Computed values

According to PBEsol ΔSCF on HSE06 geometries, a Si atom (bonded to 1 H at 1.48 Å and 3 C at 1.88 Å; bonded to the added H; 0.8 Å into the 4H-SiC from the interface at the Si face (0001) of 4H-SiC) at an O vacancy with added 2 H (charge +2; 1.3 Å into the amorphous SiO2 from the interface at the Si face (0001) of 4H-SiC) in a stack of nitrided SiO2 on the polar faces of 4H-SiC (remark: atoms' shifts narrowly missed their lab check; one small model of the interface; the frozen core made Si's shifts 12% too large in test molecules) has a change in the same atom's Si 2p binding energy on introducing the defect of 0.32 eV, an initial-state component of the Si 2p CLS vs. the same atom in the defect-free cell of 0.42 eV and a final-state term of ΔEB(Si 2p) relative to the same atom in the defect-free model of -0.10 eV.